DFT results

Calculations on monoclinic HfTiSe2Te2 (P2/m) with DFT-r2SCAN yield a ρ_calc of 6.384 g/cm3, an average distance from each atom to its closest neighbor of 2.673 Å, a lattice parameter a of 6.542 Å, a b lattice parameter of 3.761 Å, a lattice constant c of 6.766 Å and an angle between the a and c axes of the conventional cell of 92.47 deg.
With revPBE+D3(BJ), we obtain for orthorhombic InSb (indium(III) antimonide) (Pmmn) ((100) in-plane biaxial strain of -0.5%) a computed electronic band gap of 0.00 eV. When unstrained InSb (sphalerite, F-43m) is measured, the band gap is 0.17 eV (300 K, direct).
Calculations on orthorhombic Pt2HgV2O8 (Fddd) with DFT-r2SCAN yield a net spin moment of 0.00 μB per atom.
Calculations on monoclinic HfZrTi2O8 (Pm) (ε_[001] = +2%, uniaxial) with PET-OMAD-S (machine-learned potential) yield a strain energy of 0.852 meV/atom and a stress along the uniaxial loading direction (positive for tension) of 0.754 GPa.
Calculations on trigonal TaMoC2 (P-3m1) with DFT-PBE yield a minimum optical phonon frequency ω_min at the Γ point (imaginary modes negative) of 138.8 1/cm.
With PET-MAD-S 1.6 (machine-learned potential), we obtain for alpha-titanium (P63/mmc) (remark: without LO-TO splitting) an ω_max(Γ) of 191 1/cm.
With DFT-PBEsol, we obtain for Sr2HfZrO6 (Pmm2) a mean atomic volume of 14.0 Å^3/atom.
With DFT-HSE06, we obtain for a two-dimensional (2D) nanosheet of Sn6MgZnO8 (under an in-plane biaxial strain of +1%) a computed electronic band gap of 3.53 eV.